Crystal	Case	Method	Mean bond length of Mg [Å]
Hf0.5Zr0.5O2:Mg,W (3.12 and 3.12 cat%, respectively) in the monoclinic P21/c phase	unstressed, disorder represented by a single Hf15Zr15MgWO64 quasirandom cell	r2SCAN+rVV10	2.140